Calculated properties

## reaction Rh(CH2CHCHCH2)(Cp)* → Rh(CH2CHCHCH2)* + (Cp)* on Rh(100)
harmonic transition-state theory on rev-vdW-DF2 results
remark: this method missed its lab check on barriers; an adsorbate's ring lies on the surface, and has nearly left its metal; it probably has a faster way to split
log10 of the forward rate coefficient in s⁻¹ at 200 °C: 4.9
log10 of the forward rate coefficient in s⁻¹ at 300 °C: 6.3
log10 of the forward rate coefficient in s⁻¹ at 400 °C: 7.3

## N2H4* + I* → NH2NH* + HI* over Mo(321) at an I precoverage of 5.4 per nm², slab area 1.11 × 10⁻¹⁴ cm² per cell
harmonic transition-state theory on r2SCAN+rVV10//rev-vdW-DF2 results
remark: the same calculation in rev-vdW-DF2 missed its lab check on clean surfaces' barriers; the layer rearranges into a higher form than its reference, and a lower one may exist
base-10 logarithm of the per-site forward rate constant in s⁻¹ at 200 °C and unit coverages: -0.7
base-10 logarithm of the per-site forward rate constant in s⁻¹ at 300 °C and unit coverages: 1.8
base-10 logarithm of the per-site forward rate constant in s⁻¹ at 400 °C and unit coverages: 3.5
log10 of the reverse rate constant in s⁻¹ at 300 °C, per site at unit coverages: 9.4

## the reaction RuCl4* → RuCl3* + Cl* on Ru(0001) precovered with 11.8 H per nm², 1.02 nm² cell
harmonic transition-state theory on optB88-vdW//rev-vdW-DF2 results
remark: the same calculation in rev-vdW-DF2 missed its lab check on clean surfaces' barriers; may be too fast, as any rise to the separated fragments isn't counted
log10 of the forward rate coefficient in s⁻¹ at 200 °C: 10.2
log10 of the forward rate coefficient in s⁻¹ at 300 °C: 10.7
log10 of the forward rate coefficient in s⁻¹ at 400 °C: 11.1
log10 of the reactive sticking coefficient at 300 °C, neglecting site blocking by the layer: 0.0

## reaction Ir(hfac)(CO)2* + O* → Ir(CO)2* + CF3C(O)2CHC(CF3)O* on Ir(211) precovered with 5.5 O per nm², 1.82 nm² cell, hfac: hexafluoroacetylacetonate
harmonic transition-state theory on rev-vdW-DF2 results
remark: this method missed its lab check on clean surfaces' barriers; the layer rearranges into a higher form than its reference, and a lower one may exist; the barrier may be too high, as the path starts above the reactants' lowest state; the search may have missed a lower arrangement of the layer; the barrier may be too low, as DFT didn't follow the whole path; DFT didn't follow the whole path; may be too fast, as any rise to the separated fragments isn't counted
base-10 logarithm of the per-site forward rate constant in s⁻¹ at 200 °C and unit coverages: 0.1
base-10 logarithm of the per-site forward rate constant in s⁻¹ at 300 °C and unit coverages: 2.4
base-10 logarithm of the per-site forward rate constant in s⁻¹ at 400 °C and unit coverages: 4.1